Pb3 Se4 Sn2 Te1 (space group R3m)
functional: HSE06
ΔH_f: -0.48 eV per atom

Ca1 I4 Tl2 (space group C2/m)
functional: HSE06
remark: doubtful: it includes the strain energy of another functional's geometry
ΔH_f: -1.22 eV per atom

B2 Co2 Nd1 (space group I4/mmm)
functional: TM
remark: doubtful: it includes the strain energy of another functional's geometry
ΔH_f: -0.43 eV per atom

C1 Mg2 Y6 (space group C2/m)
functional: PET-OMat-S (machine-learned potential)
ΔH_f: -0.15 eV per atom